GGA-PBE predicts that Li2TaNbS6 (R3) (+1% isotropic strain within the (0001) plane) has a volume of 19.8 Å³ per atom.